Within DFT (r2SCAN), the (010) surface of MgCd2S3 (Cmc21) (7.1 Å film) is found to have a specific surface energy of 0.5 J m-2.
Within r2SCAN+SOC, an YCu4Zn2(100) slab (I4/mmm, tetragonal) (9.5 Å slab) (remark: doubtful: it includes the strain energy of another functional's geometry) is found to have a specific surface energy of 1.6 J m-2.
The (10-10) surface of InGeBr3 (R-3) (8.4 Å film) was studied in hybrid DFT (HSE06) (remark: doubtful: it includes the strain energy of another functional's geometry), where its specific surface energy equals 0.0 J m-2.
Within DFT (r2SCAN), a RuBiAs(010) slab (P2_1/c, monoclinic) (12.9 Å slab) is found to have a specific surface energy of 0.9 J m-2.
a Ba3Sr3Ca(0001) slab (P6_3/m, hexagonal) (13.7 Å slab) was studied in PET-OMat-S (machine-learned potential), where its specific surface energy equals 0.2 J m-2.
The (100) surface of K2NaNbSe4 (I-42m) (15.9 Å film) was studied in hybrid DFT (HSE06) (remark: doubtful: the cells may differ in a second way, such as a distortion that only some of them made, so their differences needn't come from the stated change), where its specific surface energy equals 0.1 J m-2.
a TaPtNiCu(100) slab (I-4m2, tetragonal) (7.5 Å slab) was studied in GAM (remark: doubtful: it includes the strain energy of another functional's geometry), where its specific surface energy equals 2.4 J m-2.
The (100) surface of In3SbTe2 (Immm) (6.5 Å film) was studied in DFT (PBEsol), where its specific surface energy equals 0.5 J m-2.
an In2AlSb3(010) slab (Cmc2_1, orthorhombic) (9.1 Å slab) was studied in hybrid DFT (HSE06) (remark: doubtful: it includes the strain energy of another functional's geometry), where its specific surface energy equals 0.3 J m-2.
Within hybrid DFT (HSE06), the (101) surface of Mg5Pd (P4/mmm) (12.4 Å film) (remark: doubtful: it includes the strain energy of another functional's geometry) is found to have a specific surface energy of 0.9 J m-2.
The (10-10) surface of RuAl6Si2 (P-62m) (11.7 Å film) was studied in DFT (PBEsol), where its specific surface energy equals 1.0 J m-2.
Within hybrid DFT (HSE06), an ordered Ba0.5Ca0.5O(010) slab (Pnma, orthorhombic) (9.2 Å slab) is found to have a specific surface energy of 0.9 J m-2.